Computed values

compound & case & theory & remark & result \\
\hline
reaction MoCp2Cl2* → Mo(cyclo[CCHCHCHCH])CpCl2* + H* on Mo(110) precovered with 11.4 O per nm² & 1.75 nm² cell & r2SCAN+rVV10//rev-vdW-DF2 & the same calculation in rev-vdW-DF2 missed its lab check on clean surfaces' barriers; the layer has a lower arrangement that the search missed; the layer rearranges into a higher form than its reference, and a lower one may exist; any barrier to entering the layer is left out & energy of the transition state relative to the gas-phase reactant -1.59 eV \\
reaction Ru(CH2CHCHCH2)(PhEt)* → Ru(PhEt)* + CH2CHCHCH2* on Ru(0001) precovered with 1.3 PhEt per nm² & 1.59 nm² cell, PhEt: ethylbenzene & r2SCAN+rVV10//rev-vdW-DF2 & the same calculation in rev-vdW-DF2 missed its lab check on clean surfaces' barriers; the barrier may be far too high, as the path may not begin at the reactant's lowest pose; DFT didn't follow the whole path & energy of the transition state relative to the gas-phase reactant -2.57 eV; energy of the transition state less that on the clean surface, both relative to the gas 0.88 eV \\
the reaction Ir(MeCp)(cod)* → Ir(cyclo[C(CH2)CHCHCHCH])(cod)* + H* on Ir(211) precovered with 5.5 H per nm² & 1.82 nm² cell, cod: 1,5-cyclooctadiene & optB88-vdW//rev-vdW-DF2 & the same calculation in rev-vdW-DF2 missed its lab check on clean surfaces' barriers; the barrier may be far too high, as the path may not begin at the reactant's lowest pose; any barrier to entering the layer is left out & energy of the transition state relative to the gas-phase reactant -2.04 eV \\
the reaction chd* → cyclo[CH2CHCHCHCHCH]* + H* on Rh(111) precovered with 3.0 CH2CHCH2 per nm² & 1.01 nm² cell, chd: 1,3-cyclohexadiene & r2SCAN+rVV10//rev-vdW-DF2 & the same calculation in rev-vdW-DF2 missed its lab check on clean surfaces' barriers; the barrier may be too high, as the path starts above the reactants' lowest state; the layer rearranges into a higher form than its reference, and a lower one may exist; any barrier to entering the layer is left out; the slab's lower magnetic state isn't used & energy of the transition state relative to the gas-phase reactant -1.32 eV \\
the reaction TiCpCl3* → TiCl3* + (Cp)* on Si-terminated C54-TiSi2(111) precovered with 3.3 (Cp) per nm² & 1.82 nm² cell & RPBE//rev-vdW-DF2 & only an estimate, as no saddle converged & energy of the transition state relative to the gas-phase reactant 3.64 eV \\